When Ba5Sb3 (P6_3/mcm) is calculated with GGA-PBEsol, the electronic density of states near the Fermi level (within about 0.4 eV) is 0.548 states/eV per atom. When a neutral Y antisite on the In site in Al2InY5 (Fmmm) (supercell of 32 atoms) is calculated with OFR2, the electronic density of states near the Fermi level (within about 0.4 eV) is 1.194 states/eV per atom. When Mo3Nb2S7Se3 (Cm) is calculated with r2SCAN+D3(BJ), the electronic density of states near the Fermi level (within about 0.4 eV) is 0.238 states/eV per atom. We ran HISS on Fe incorporated on the Co sublattice in CuCo2Si2 (P4/mbm) (substitution level 1/12) and found that its electronic density of states near the Fermi level (within about 0.4 eV) is 0.201 states/eV per atom. When Al substituting for Sc (site 2 of 3) in Sc5SeS5 (P-1) (1 in 15) is calculated with HISS, the electronic density of states near the Fermi level (within about 0.4 eV) is 0.293 states/eV per atom. When Ru6NbTa2Ti3 (P-3m1) is calculated with r²SCAN, the electronic density of states near the Fermi level (within about 0.4 eV) is 1.040 states/eV per atom. We ran optB88-vdW on RuNiIr6 (Cmmm) and found that its electronic density of states near the Fermi level (within about 0.4 eV) is 1.107 states/eV per atom. We ran HSE06 on Cd incorporated on the Pd sublattice (7-fold site) in Pd8PtSr3 (C2/m) (substitution level 1/24) and found that its electronic density of states near the Fermi level (within about 0.4 eV) is 0.421 states/eV per atom. We ran r2SCAN+D3(BJ)-ATM on Pd6Cu5Ge (Cmmm) and found that its electronic density of states near the Fermi level (within about 0.4 eV) is 0.267 states/eV per atom. We ran r2SCAN+SOC on ZrVNb6 (Amm2) and found that its electronic density of states near the Fermi level (within about 0.4 eV) is 1.441 states/eV per atom. We ran HSE12s on Al incorporated on the Ge sublattice in AgScGe (P-6m2) (substitution level 1/12) and found that its electronic density of states near the Fermi level (within about 0.4 eV) is 0.207 states/eV per atom. We ran rVV10 on As substituting for Se in Ge2SSe (P3m1) (1 in 9) and found that its electronic density of states near the Fermi level (within about 0.4 eV) is 0.100 states/eV per atom.